Calculated properties

gas-phase dissociation MoOCl(OtBu)⁺ → MoOCl + OtBu⁺ (rearranged)
functional: ωB97M-V//ωB97X-D3(BJ)
remark: not checked against measurements
dissociation energy at 0 K: 2.08 eV

gas-phase dissociation AlCl2(NHMe)⁻ → AlCl(NHMe) + Cl⁻
functional: ωB97M-V//ωB97X-D3(BJ)
remark: not checked against measurements
dissociation energy at 0 K: 2.13 eV

gas-phase dissociation TaEtCl⁻ → TaCl⁻ + C2H5
functional: ωB97M-V//ωB97X-D3(BJ)
remark: not checked against measurements; a ground state's spin is unsure
dissociation energy at 0 K: 2.81 eV

the gas-phase dissociation Si(vinyl)Cl3⁻ → Si(vinyl)Cl2⁻ + Cl
functional: ωB97M-V//ωB97X-D3(BJ)
remark: not checked against measurements
dissociation energy at 0 K: 2.73 eV

breakup of the free negative ion In(OSiH₃)⁻ into separated In and SiH₃O⁻ fragments
functional: ωB97M-V//ωB97X-D3(BJ)
remark: not checked against measurements
dissociation energy at 0 K: 1.53 eV

H atom loss from gas-phase IrH₂F⁻ to give IrHF⁻
functional: ωB97M-V//ωB97X-D3(BJ)
remark: not checked against measurements
dissociation energy at 0 K: 2.80 eV

the gas-phase dissociation MoCp(allyl)(CO)⁻ → Mo(allyl)(CO)⁻ + Cp
functional: ωB97M-V//ωB97X-D3(BJ)
remark: not checked against measurements; a ground state's spin is unsure
dissociation energy at 0 K: 5.05 eV

gas-phase fragmentation [AlOCl₂]⁺ (rearranged structure) → [AlCl₂]⁺ + O
functional: ωB97M-V//ωB97X-D3(BJ)
remark: not checked against measurements
dissociation energy at 0 K: 2.15 eV